Calculated properties

| Crystal | Theory | Remark | Result |
|---|---|---|---|
| amorphous Si0.52Ca0.48O1.3N0.14 | r2SCAN+rVV10 | a learned potential made the glass | gravimetric density 2.893 g cm⁻³; Young's modulus 85.8 GPa; ⟨CN_cation⟩ 5.08; mean bond length 2.096 Å; formation energy relative to the pure elements -3.02 eV atom⁻¹ |
| amorphous As40Te31Se29 | r2SCAN with HSE06's shift | a learned potential made the glass | refractive index at 1550 nm 3.596 |
| amorphous Se94As6 | r2SCAN with HSE06's shift | a learned potential made the glass; this method failed a lab check: Tauc gap, between like materials | calculated optical band gap (Tauc) 1.45 eV |
| amorphous ZnO-Ga2O3-SnO2 (molar ratio 49.4:17.6:32.9) | r2SCAN+rVV10 | a learned potential made the glass | gravimetric density 5.796 g cm⁻³; Young's modulus 110 GPa; ⟨CN_cation⟩ 4.84; mean bond length 1.989 Å; formation energy relative to the pure elements -1.76 eV atom⁻¹ |
| amorphous Se68Ge21Te11 | r2SCAN with HSE06's shift | a learned potential made the glass | refractive index at 1550 nm 2.635 |
| amorphous ZrO2-doped SiO2 (12 mol% ZrO2) | r2SCAN+rVV10 | a learned potential made the glass | gravimetric density 2.443 g cm⁻³; Young's modulus 58.4 GPa; ⟨CN_cation⟩ 4.09; mean bond length 1.672 Å; formation energy relative to the pure elements -3.02 eV atom⁻¹ |
| amorphous In2O3-SiO2-Al2O3-Ga2O3 (molar ratio 45:33.3:13.3:8.3) | r2SCAN with HSE06's shift | a learned potential made the glass | calculated optical band gap (Tauc) 3.09 eV; refractive index at 633 nm 1.877 |
| amorphous La52Al48 oxide | r²SCAN | a learned potential made the glass | zero-frequency dielectric constant 19.7 |